formula  case  method  remark  result
dissociative (e,2e) ionization of gas-phase Hf(NCO)3 to NCO⁺ and neutral Hf(NCO)2  -  ωB97M-V//ωB97X-D3(BJ)  not checked against measurements  thermochemical threshold E_th(0 K) 16.86 eV
4H-SiC  N-O pair (N_C–O_C), energetically preferred configuration in each charge state  HSE  the pair may not be bound; not checked against measurements  relaxation volume (charge state +2, electron reservoir at the VBM) -1.1 Å³; charge-state +2 relaxation volume, Fermi level pinned to the conduction band edge -0.4 Å³; dE_f/dε_∥ ((001) biaxial strain, tension positive, charge state +2, E_F = E_VBM) -101 meV/%; lowest slope of formation energy vs. tensile strain among defect orientations, uniaxial stress along [100], charge +2, Fermi level at the valence band maximum -107 meV/%; strain coefficient of the formation energy (tension positive) for uniaxial loading along [100] with free lateral relaxation, most positive over orientations, charge +2, Fermi level at E_V 41 meV/%
amorphous In-Ga-Zn-O (In:Ga:Zn = 4:2:3)  O atom (bonded to 1 In, 2 Ga and 1 Zn at 1.84 to 2.36 Å), defect-free, melt-quenched sample 1  HSE06 on r2SCAN geometries  such values missed their lab check; a learned potential made the glass; the sign means little, as η is near 1  ¹⁷O QCC (C_Q) 3.58 MHz
a-In-Ga-Zn-O (In:Ga:Zn = 5:1:6) containing an H_i defect  N = 162 atoms, sample 5  HISS  a learned potential made the glass; the activation energy is too high, to judge by measurements  long-range migration enthalpy E_m from the ground-state site, q = +1 1.14 eV